DFT results

compound & symmetry & system & theory & remark & result & experiment \\
\hline
Ru3 on S-deficient monolayer MoS$_{2}$ (freestanding, one S vacancy per 16 top S sites) & - & unreacted with the surface & rev-vdW-DF2 & the same calculation in r2SCAN+rVV10 missed its lab check & energy of the heaped or upright form less the flat-lying form 1.10 eV & - \\
diamond cubic Si & - & Cr$_{\mathrm{i}}$-Al$_{\mathrm{Si}}$ pair, charge 0, spin 5/2, about C3v symmetry, nucleus: Si with 3 Si at 2.34 to 2.39 Å, 1 Al at 2.48 Å and 1 Cr at 2.73 Å, 2.73 Å from the atom with the most spin, mean of 3 alike & PBEsol on HSE06 geometries & - & Voronoi spin population of the atom 0.078 electrons & - \\
alpha-GeTe & - & Ti$_{\mathrm{i}}$ & r2SCAN+rVV10 & this charge state isn't settled & Bader charge of the Ti atom in charge state +2 1.27 e; Bader charge of the Ti atom in charge state +1 1.26 e & - \\
rhombohedral BaTiO3 & R3m & C on O's site & HSE06 & a charge may not be stable; the host's gap is unsure & (+4/+1) level relative to the valence band maximum 2.83 eV; (+4/+1) level's depth below the conduction band minimum 1.46 eV & - \\
gas-phase reaction GaH2F → GaH + HF & - & - & PBE0-D3(BJ) & not checked against measurements & enthalpy of reaction at 298 K 156.4 kJ mol⁻¹; reaction entropy at a temperature of 298 K and a pressure of 1 bar 120 J/(mol K) & - \\
S at the (11$\bar{2}$1)[1$\bar{1}$00] symmetric tilt grain boundary of hcp Ru & - & most stable site, one solute atom per 0.84 nm² & r2SCAN & - & nearest Ru neighbor distance of the S solute 2.37 Å; Bader partial charge of the S impurity atom -0.58 e; atomic volume of the S solute (Voronoi) 13.2 Å^3 & - \\
Pd$_{2}$Si & P$\bar{6}$2m & suspended 0.45 nm diameter [0001]-oriented nanowire, 4 atoms per repeat, as Pd2Si2 & PBEsol on rescaled r2SCAN geometries & partly reconstructed from the ideal cut & calculated energy gap 0.42 eV & undoped Pd2Si (P-62m): band gap = 0 eV (a metal, no gap) \\
adsorbate-free amorphous HfO$_{2}$ & - & reaction HfCl4 → HfCl3* + Cl*, 1.19 nm² cell & r2SCAN+rVV10 & one patch of a glass that a learned potential made; other bonds change too & interatomic distance across the newly formed Hf–O bond in the relaxed product 1.94 Å; interatomic distance across the newly formed Cl–Hf bond in the relaxed product 2.39 Å & - \\
hydroxylated ($\bar{1}$11) surface of monoclinic ZrO$_{2}$, with 4.5 bridging OH groups per nm² & - & reaction O-H* + MoO2Cl2 → O-MoOCl2(OH)*, 1.33 nm² cell, gas at 10 Pa & transition-state theory on r2SCAN+rVV10 & this method missed its lab check on sticking probabilities; includes a rearrangement of the surface; with estimated vibrations & log10 of the prefactor of the reaction from the adsorbed state in s⁻¹ at 250 °C 12.3; log10 of the rate constant from the adsorbed state in s⁻¹ at 250 °C 1.2 & - \\
β-Ga2O3 (C2/m) with H on 1.11% of the O sites (6.3×10²⁰ cm⁻³) & - & periodic array of neutral dopants, site beside 3 Ga (1 of them tetrahedral), at the undoped r2SCAN lattice, site symmetry m, no spin-orbit coupling & LAK on r2SCAN geometries & the same calculation in HSE06 missed its lab check; another form is close in energy, and other methods may prefer it & calculated E$_{g}$(charged) − E$_{g}$(neutral) for the undoped host with as many extra electrons in jellium -0.003 eV; optical bandgap increase of the undoped host with as many excess electrons in a homogeneous neutralizing background 0.826 eV; optical effective mass for the same electron doping modelled by a uniform neutralising background instead of dopants 0.393 mₑ; bare plasma energy of the jellium-doped host at the same electron density 1.49 eV & - \\
amorphous oxide with a metal composition of In:Ga:Zn = 1:3:2 & - & O atom (of those within 4 Å) whose 1s level changes most at an O vacancy holding one H (charge -1; with two electrons trapped on metals) & HSE06 ΔSCF on r2SCAN geometries & not checked against measurements; a learned potential made the glass; without the cell's charged background, about 0.2 eV higher per unit of positive charge; some sites may ionize in a larger cell; some sites aren't minima in HSE06; some sites include a lasting rearrangement of the glass; most sites are probably less stable than at charge +1 & mean O 1s core-level binding-energy shift over 17 sites (relative to the O mean in the defect-free film) -0.33 eV; O 1s core-level shift (CLS) from the mean O 1s BE of the defect-free film, minimum across 17 sites -1.21 eV; O 1s core-level binding energy shift relative to the O average in the defect-free film (maximum over 17 sites) 0.41 eV & - \\
an isolated pair of neutral Br and Ru atoms & - & lowest electronic state found, relative to the separate atoms & scalar-relativistic LDA & not checked against measurements & interatomic potential at 0.3 Å 9497.5 eV; interatomic potential at 0.35 Å 6341.8 eV; interatomic potential at 0.4 Å 4453.0 eV; interatomic potential at 0.45 Å 3210.1 eV; interatomic potential at 0.5 Å 2284.1 eV; interatomic potential at 0.6 Å 1232.4 eV & - \\
adsorbed HCl on Mo(110) & - & - & RPBE//rev-vdW-DF2 & the same calculation in rev-vdW-DF2 missed its lab check; some starts fell apart, so it may be short-lived & surface binding energy of the adsorbate, E$_{b}$ (negative if bound) 0.06 eV & - \\
Al$_{3}$Ni$_{5}$ & Cmmm & 0.2 at.% excess Ni, with the a axis shorter than b & RPBE + dilute-defect thermodynamics & the same calculation in r2SCAN missed its lab check on diffusion in compounds & c-axis effective activation energy for diffusion mediated by Al vacancies at 300 °C, E$_{f}$ + E$_{m}$ 2.30 eV; c-axis effective activation energy for diffusion mediated by Ni vacancies at 300 °C, E$_{f}$ + E$_{m}$ 2.77 eV; Q$_{eff}$ ∥ c (300 °C, Al antisite-vacancy pair, formation + migration) 3.56 eV; Q$_{eff}$ (Ni interstitial, ∥ c, 300 °C), formation plus migration 3.60 eV & - \\
Al & Fm$\bar{3}$m & (701) surface, unreconstructed, vicinal to (100) & r2SCAN+rVV10 on rescaled PBEsol geometries & not checked against measurements & E$_{vac}$ − E$_{F}$ 4.35 eV & Al (Fm-3m): work function = 4.25 eV (approximate value) \\
gas-phase reaction RuF3 → RuF2 + F & - & - & PBE0-D3(BJ) & not checked against measurements; spin-orbit coupling is treated only roughly & enthalpy of reaction at 298 K 310.9 kJ mol⁻¹; entropy change on reaction at a temperature of 298 K and a pressure of 1 bar 107 J/(mol K) & - \\
a-SiO$_{2}$ slab with 4.1 surface OH per nm² & - & reaction O-H* + WCl5 → O-WCl4* + HCl, 1.45 nm² cell & optB88-vdW//r2SCAN+rVV10 & r2SCAN+rVV10 missed its lab check on barriers; a lower path may exist; one patch of a glass that a learned potential made; the saddle may be that of another motion; the slab has a lower form & surface reaction barrier starting from the adsorbed state 0.60 eV; apparent barrier (transition state vs. separated reactants) -0.54 eV & - \\
wurtzite GaN with Lu on 33.3% of the cation sites & - & (0001) film at +1% biaxial strain, one quasi-random Ga32Lu16N48 cell, single domain & r2SCAN & not checked against measurements & e33 piezoelectric coefficient 1.96 C/m²; e31 piezoelectric coefficient -0.52 C/m²; e15 piezoelectric coefficient -0.20 C/m²; piezoelectric stress constant e$_{31}$,f of a clamped thin film -1.59 C/m² & - \\
amorphous Si3N4 with 4.3 NH2 and 4.3 NH per nm², carrying the product of N-H* + Ru(EtCp)2 → N-Ru(EtCp)* + EtCpH & - & reaction Ru(EtCp)* + H2 → RuH* + EtCpH, 1.16 nm² cell & optB88-vdW//r2SCAN+rVV10 & not checked against measurements; its edge-sharing tetrahedra may be unusually reactive; one patch of a glass that a learned potential made; the precursor's own reaction is doubtful; the slab has a lower form & surface reaction barrier starting from the adsorbed state 0.86 eV; apparent barrier (transition state vs. separated reactants) 0.75 eV; energy of the separated products relative to the separated reactants 3.23 eV; reaction energy between isolated reactants and isolated products, surface annealed 2.58 eV & - \\
hydrogenated amorphous silicon nitride (SiN:H) with 20% H (modelled as Si44N62H26) & - & reaction Si-N + NH3 → Si-NH2 + H-N of one molecule with one Si-N bond, at one 1.75 Å bond picked as typical, with the attacked Si bonded to 4 N, and the leaving N to 3 Si at angles of 116° and 125° to the bond & PBE0-D3(BJ) on r2SCAN+rVV10 geometries & the same calculation in r2SCAN+rVV10 missed its lab check on reaction energies; the glass is a bond-switching model; the attacked bond doesn't fully break & product-state energy with the free molecule plus empty glass as the zero of energy (negative = more stable) 1.85 eV & - \\
clean (110) surface of tungsten & - & H2 adsorbed on a full inhibitor layer of 3-hexyne (bound by hexyne → C6H9* + ½ H2; 3.4 per nm²), 1.48 nm² cell, gas at 10 Pa & transition-state theory on optB88-vdW//r2SCAN+rVV10 & r2SCAN+rVV10 missed its lab check on layers' densities and losses & log10(equilibrium coverage) of the molecularly adsorbed species at 250 °C, as a fraction of sites and with reactions neglected -8.2 & - \\
gas-phase dissociative ionization e⁻ + SiMe2(OtBu) → SiMe2⁺ + OtBu + 2 e⁻ & - & - & r2SCAN-D4//ωB97X-D3(BJ) & not checked against measurements & thermochemical threshold at 0 K 11.40 eV & - \\
a-InGaZnO$_{4}$ (cooling rate 3 K/ps) & - & O atom (neighbours Ga at 1.80 Å (which has 4 O), Zn at 1.96 Å (4 O), In at 2.16 Å (5 O)), defect-free, quenched sample 1, 1 eV broadening, energy scale calibrated to ZnO's measured peak & r2SCAN with half a core hole & such values missed their lab check; a learned potential made the glass & O K-edge XANES onset energy at σ = 0.25 Mb 531.77 eV; center of gravity of the O K-edge absorption from 528 to 548 eV 538.92 eV; O K-edge XAS peak position (1st of 6 peaks) 533.4 eV; photon energy of O K-edge absorption peak 2 of 6 535.2 eV; position of the 3rd of 6 oxygen K-edge X-ray absorption peaks 537.2 eV; energy position of peak 4 of 6 in the O K-edge X-ray absorption near-edge structure 543.2 eV & - \\
clean TiN(100) & - & dicarbonyl(methylcyclopentadienyl)(nitrosyl)molybdenum adsorbed on a full inhibitor layer of bis(dimethylamino)dimethylsilane (bound by SiMe2(NMe2)2 → SiC4H12N* + C2H6N*; 1.1 per nm²), 1.78 nm² cell & optB88-vdW//r2SCAN+rVV10 & not checked against measurements; it binds more strongly between the inhibitors & non-dissociative adsorption energy (negative if bound) -1.37 eV & - \\